DFT results

1. gaseous MoHF4, name: tetrafluorohydridomolybdenum: ωB97M-V//ωB97X-D3(BJ) (remark: not checked against measurements) vertical ionization potential 10.42 eV, E(neutral) − E(anion) with both at the neutral equilibrium geometry 2.16 eV, EA (adiabatic) 3.21 eV, VDE (anion) 3.84 eV
2. gaseous PCl4, name: phosphorus tetrachloride: ωB97M-V//ωB97X-D3(BJ) (remark: not checked against measurements) vertical ionization potential 8.76 eV, IP_ad 6.85 eV, E(neutral) − E(anion) with both at the neutral equilibrium geometry 2.42 eV, EA (adiabatic) 3.72 eV, VDE (anion) 4.58 eV
3. LiNbO3-type lithium tantalate, Ti in an interstitial position, with the pure elements as reservoirs: DFT-HSE06 (remark: a lower state may be missing; the guest may have taken a host atom's site; a hybrid suits this metal reservoir poorly; not checked against measurements) E_form (EF at midgap) -5.75 eV, most stable charge state with the Fermi level at midgap 4 e, E_form at the VBM (q = +4) -16.72 eV, E_form at the VBM (q = +3) -13.05 eV, E_form at the VBM (q = +1) -3.34 eV, E_form at the VBM (q = 0) 1.86 eV
4. interfacial B in the Mo(110)/Si₃N₄(0001) coincidence interface (beta polymorph of Si₃N₄), one solute atom per 1.05 nm², matched at 15:2 surface cells, rotated by 19.5°, Si3N4 strained by 3.6% and 1.5%: DFT-PBEsol (remark: the same calculation in r2SCAN missed its lab check; an idealized interface, with no sites tried inside the Si3N4; the fracture surfaces are metastable; includes a transfer of charge that parted faces wouldn't have) ΔW_sep per solute atom (Rice-Wang), solute on the Si₃N₄ fracture surface, negative for embrittlement -2.04 eV
5. gaseous La(C5H5)3, from the crystal with space group P21/c, 8 formula units per primitive cell, hypothetical packing copied from the Ho analogue: rev-vdW-DF2 dipole moment 0.04 D, average lanthanum–carbon bond length 2.826 angstrom
6. zinc blende aluminum phosphide [F-43m, no. 216], Sb on the Al site, charge +2, no free-carrier scattering, 1e20 defects/cm³: r²SCAN + T-matrix and Boltzmann transport (remark: this method missed its lab check on dopants that give free carriers; the defect's scattering is probably a little low) 300 K lattice thermal conductivity with phonon MFPs boundary-limited to 20 nm 10.4 W/(m K), 300 K lattice thermal conductivity with phonon MFPs boundary-limited to 100 nm 19.7 W/(m K), 300 K lattice thermal conductivity with phonon MFPs boundary-limited to 1000 nm 29.9 W/(m K)
7. anion-substituted WZ Zn₀.₆₇Mg₀.₃₃O ([Se] = 2.08% of anions), stress-free, one quasi-random Zn32Mg16O47Se cell, single domain: r²SCAN+rVV10 (remark: not checked against measurements) piezoelectric constant e33 1.48 C/m2, piezoelectric constant e31 -0.64 C/m2, piezoelectric constant e15 -0.47 C/m2, effective piezoelectric stress coefficient e31,f of a clamped film -1.47 C/m2
8. α-Al2O3 [R-3c], Zr on Al's site, in its lowest form at each charge: DFT-HSE06 (remark: the supercell may bias an open shell's anisotropy; not checked against measurements) ε(+1/0) − E_VBM at ΔV/V = -1.5% (hydrostatic) 6.191 eV, ε(+1/0) − E_VBM at ΔV/V = +1.5% (hydrostatic) 6.113 eV, CTL (+1/0) referenced to the valence band edge, -2% in-plane biaxial strain on (001) 6.176 eV, CTL (+1/0) referenced to the valence band edge, +2% in-plane biaxial strain on (001) 5.890 eV, (+1/0) charge transition level above the VBM at -1% strain under uniaxial stress along [100], most favorable defect orientation 6.147 eV, (+1/0) charge transition level above the VBM at +1% strain under uniaxial stress along [100], most favorable defect orientation 6.099 eV
9. gallium arsenide (GaAs) [F-43m, no. 216], lattice As atom given an initial recoil energy, bonded to 4 Ga, 144-atom cell at 0 K, kicked along [0.17 -1 0.01], 48° from pointing at a bonded neighbour, on a line that passes 1.6 Å from the Ga atom 4.4 Å ahead, one trajectory after a recoil of 15.7 eV: r²SCAN molecular dynamics instantaneous KE of the primary recoil (t = 59.62 fs) 4.32 eV, instantaneous KE of the primary recoil (t = 91.76 fs) 1.23 eV, instantaneous KE of the primary recoil (t = 133.45 fs) 0.50 eV, instantaneous KE of the primary recoil (t = 200.95 fs) 0.63 eV, instantaneous KE of the primary recoil (t = 305.5 fs) 0.25 eV, instantaneous KE of the primary recoil (t = 455.5 fs) 0.36 eV
10. clean RuAl(110) slab, Cl atom (bonded to W, and to Al and 2 Ru of the surface) of intact adsorbed WCl6, coverage 1.00 per nm²: PBEsol ΔSCF on r²SCAN+rVV10 geometries (remark: its lab check passed, but had no case like this; at best metastable, as a reacted form is lower) Cl 2p3/2 binding energy (referenced to the Fermi level, calibrated to one measured line) 199.51 eV
11. solid ScF₃ [Pm-3m], etch reaction ScF3(s) + PMe3(g) → ScF3(PMe3)(g): rev-vdW-DF2//r²SCAN+rVV10 (remark: only r2SCAN+rVV10 has a lab check's verdict) energy of the overall reaction per atom removed 1.99 eV
12. manganese–molybdenum neutral-atom pair in isolation, lowest electronic state found, classical scattering by the repulsive part of the potential, by centre-of-mass energy: scalar-relativistic MP2 (remark: not checked against measurements; less sure, as one determinant describes the pair poorly; far from CCSD(T), as second order isn't enough) MTCS at 100 eV 3.49 Å², MTCS at 300 eV 2.32 Å², MTCS at 1000 eV 1.35 Å², MTCS at 3000 eV 0.705 Å²
13. [Co(C₂H₃N₃)(H₂O)₅]3+ cation in aqueous media, octahedral, singlet, ligand bound by 1 ring N, protonated at ring N; ligand, in any protonation state: 1,2,4-triazole: ωB97M-V/SMD//B3LYP-D4 with no outer waters partial charge on Co from IAO population analysis 1.49 e, intrinsic atomic orbital charge on the 1,2,4-triazole ligand 0.40 e, IAO charge per coordinated H2O (avg.) 0.22 e, partial charge on the most positive H atom from intrinsic atomic orbital analysis 0.458 e
14. HfSiO4 [I41/amd], vacancy of O, charge -1, spin 1/2, about Cs symmetry, nucleus: O with 1 Si at 1.59 Å and 2 Hf at 2.02 to 2.76 Å, 2.76 Å from the atom with the most spin: DFT-HSE06 (remark: this charge is never the stable one) p-orbital spin population in the atom's PAW sphere 0.007 electrons
15. Si(100)-(2×1), with one H on each dimer atom, etch step H2O2(g) → H2O (near the surface, with no covalent bond to it) + O (on its neighbour Ge and a further Si), with the surface's Ge-Si parted (the first reaction of H2O2 near the Si-Ge back bond of (*Ge)(*Si)(*SiH)SiH; Ge in place of one of the site's Si neighbours), 1.18 nm² cell: r²SCAN+rVV10 (remark: not checked against measurements) adsorption energy of the unreacted molecule (negative = exothermic) -0.28 eV, ΔE from the separated reactants to the product -4.20 eV
16. organosilicate glass (SiCOH) with one methyl group to three Si (modelled as Si30C10O55H30), reaction Si-CH3 + H2O → Si-OH + CH4 of one molecule with one Si-CH3 bond, at one 1.83 Å bond picked as typical, with the attacked Si bonded to O at 1.61, O at 1.62, O at 1.64 and C at 1.83 Å, and the leaving C to 3 H and 1 Si at angles of 110°, 111° and 112° to the bond: transition-state theory on r²SCAN+rVV10 (remark: not checked against measurements; the glass is a bond-switching model; may be several orders of magnitude too high; no tunnelling or back reaction) common logarithm of the rate constant in s⁻¹ at T = 25 °C, given a molecule neighboring the bond -21.6, log10 of the reaction rate per bond in s⁻¹ at 25 °C, in equilibrium with the gas at 1 bar -23.8
17. MgO [Fm-3m], Bi on Mg's site, in the growth that favours it most, with chemical potentials relative to the elements of 0 eV for Bi and -3.81 eV for Mg: r²SCAN with HSE06 band edges (remark: not checked against measurements) E_form at the VBM (q = +1) 0.17 eV, E_form at the VBM (q = 0) 6.18 eV, E_form at the VBM (q = -1) 12.52 eV, E_form (EF at midgap) 3.44 eV
18. H₂O₂ at the H-terminated 4H-SiC(0001) surface, one H atom per topmost Si, coverage 1.02 per nm², intact: ωB97M-V//r²SCAN+rVV10 (remark: not checked against measurements; at best metastable, as a reacted form is lower in r2SCAN+rVV10) Ead (negative values indicate attraction to the surface) -0.17 eV
19. corundum-type gallium oxide, Pb on the Ga site: r²SCAN with HSE06 band edges (remark: a charge may not be stable; this method missed its lab check on levels) E_ZPL (hole capture, initial charge 0) 3.58 eV, dFC (hole capture, initial charge state 0) 1.18 eV, mean phonon energy ħω for hole capture at q = 0 63 meV, S (Huang–Rhys, lower bound) for h⁺ capture at q = 0 18.5, classical barrier ΔEb for non-radiative hole capture in the 0 charge state 1.23 eV, emission bandwidth at 300 K for hole capture by a center of charge 0 0.70 eV
20. aqueous GeH₃-SiH₃ + F⁻ reaction (Ge–Si cleavage, SiGe cluster model), 3 further explicit waters, etchant at 1 mol/L, direct path with no adduct: DLPNO-CCSD(T)/CBS//B3LYP-D4 plus ωB97M-V/SMD solvation (remark: this method missed its lab check; ωB97M-V's barriers for Ge and SiGe are far above those from measured etch rates) largest free energy barrier at 25 °C measured from the reactants or any preceding minimum 181.6 kJ mol⁻¹, common logarithm of the transition-state theory (TST) rate per bond per second in 1 molar etchant at 25 °C -19.0
21. N-substituted m-phase ZrO₂ (P21/c) with an anion-site N fraction of 3.12% and a compensating O-vacancy fraction of 1.56%, stress-free, Zr32O61N2 cell: HSE06 on r²SCAN+rVV10 geometries (remark: not checked against measurements) theoretical bandgap (counting any defect levels) 4.83 eV
22. interstitial Mg atom in organosilicate glass (SiCOH) with one methyl per three Si atoms, mean over cells' lowest sites: r²SCAN+rVV10 on r²SCAN geometries (remark: not checked against measurements; the glass is a bond-switching model) (2+/0) thermodynamic transition level above the valence band edge 3.29 eV
23. SiCl₃* → SiCl₂* + Cl* on the Si/Ti-terminated C54-TiSi₂(131) surface (lattice parameters a < b < c): RPBE//rev-vdW-DF2 activation barrier relative to the adsorbed reactant 0.07 eV
24. monoclinic hafnium oxide, F-N pair (Fᵢ–N_{O}), charge -1, spin 1/2, on the O site with 3 Hf at a mean 2.08 Å, about C1 symmetry, nucleus: F with 1 N at 2.15 Å, 3 Hf at 2.20 to 2.57 Å and 3 O at 2.34 to 2.46 Å, part of the defect, 2.15 Å from the atom with the most spin: PBEsol on HSE06 geometries (remark: this charge is never the stable one) local spin population from Voronoi analysis 0.097 electrons
25. dissociation of adsorbed MoF₆ into adsorbed MoF₅ and F on B-precovered Mo(110) (23.2 B atoms per nm²), 1.12 nm² cell: r²SCAN+rVV10//rev-vdW-DF2 (remark: the same calculation in rev-vdW-DF2 missed its lab check on clean surfaces' barriers; only an estimate, as no saddle converged; the clean surface's value is doubtful) change in transition-state energy from the clean surface, with both energies relative to the gas 1.86 eV
26. amorphous In-Zn mixed oxide with a molar In-to-Zn ratio of 5:1, 60 In atoms, defect-free, quenched sample 2: DFT-r2SCAN (remark: not checked against measurements; a learned potential made the glass) rms deviation of per-atom initial-state In 1s shifts from their mean 0.25 eV, most negative In 1s core-level binding-energy shift from the average (initial-state approximation) -0.61 eV, max. initial-state In 1s BE shift (vs. the mean of these In atoms) 0.58 eV
27. adsorbed Rh 3-mer on O-modified W(110) (2×1 adlayer, θ = 1/2, threefold-coordinated sites), lowest form found, including any reaction with the surface: r²SCAN+rVV10 (remark: this method missed its lab check; it reacts with the surface, and a lower structure may well be missing) cluster binding energy per atom vs. separated adatoms on the surface (positive = bound) 0.56 eV, energy per atom above the bulk-metal reference 0.10 eV, average binding energy per atom of the supported cluster, free-atom reference (positive = bound) 5.69 eV
28. gaseous MoH(CO)2, name: dicarbonylhydridomolybdenum: ωB97M-V//ωB97X-D3(BJ) (remark: not checked against measurements; a ground state's spin is unsure) IP_ad 7.27 eV, EA (adiabatic) 1.52 eV, VDE (anion) 2.52 eV
29. Ir_5 cluster supported on a WSe₂ monolayer, unreacted with the surface: DFT-PBEsol (remark: the same calculation in r2SCAN+rVV10 missed its lab check) energy of the heaped or upright form less the flat-lying form -1.80 eV
30. SrGa2 [P6/mmm], r2SCAN structure: r²SCAN + SOC ballistic-limit conductance per cross-sectional area, current crossing the (0001) plane 0.221 ×10¹⁵ S/m², ballistic-limit conductance per cross-sectional area, current crossing the (10-10) plane 0.396 ×10¹⁵ S/m², ballistic-limit conductance per cross-sectional area, current crossing the (11-20) plane 0.393 ×10¹⁵ S/m², ballistic-limit conductance per cross-sectional area, current crossing the (10-11) plane 0.347 ×10¹⁵ S/m²
31. single Cs atom on freestanding graphene with a divacancy whose 4 edge carbons each bind a single H: HSE06+rVV10 on r²SCAN+rVV10 geometries (remark: the same calculation in r2SCAN+rVV10 missed its lab check) maximum binding energy over all sites, relative to the free atom (positive = bound) 1.80 eV, relative energy of the permeation transition state (reference: isolated atom) 6.47 eV, energy of the most strongly bound site measured from the adatom state on the pristine sheet -0.15 eV, energy of the penetration transition state referenced to the adatom on the pristine sheet 8.12 eV
32. the gas-phase protolysis WF6 + HCOOH → W(HCOO)F5 + HF: transition-state theory with Eckart tunneling on CCSD(T)//ωB97X-D3(BJ) (ωB97X-V for some structures) (remark: the same calculation in ωB97M-V missed its lab check on rates; its basis overbinds saddles with such heavy atoms, so the barrier is probably too low) log₁₀ of the rate coefficient in cm³ molecule⁻¹ s⁻¹ at 100 °C in the high-pressure limit -22.2, log₁₀ of the rate coefficient in cm³ molecule⁻¹ s⁻¹ at 200 °C in the high-pressure limit -20.5, log₁₀ of the rate coefficient in cm³ molecule⁻¹ s⁻¹ at 300 °C in the high-pressure limit -19.3, log₁₀ of the rate coefficient in cm³ molecule⁻¹ s⁻¹ at 400 °C in the high-pressure limit -18.5